Calculations on ZrTaAu8 in #65 with r2SCAN yield a calculated energy gap of 0.00 eV.

With vdW-DF2, we obtain for CaMg2CdO4 in #65 (-1.5% (001) biaxial strain) a calculated energy gap of 2.13 eV.

Calculations on Ti3Nb3Au2 in #155 with HISS yield a calculated energy gap of 0.00 eV.

Calculations on SrScCuTe3 in #11 with HSE06 yield a calculated energy gap of 0.90 eV.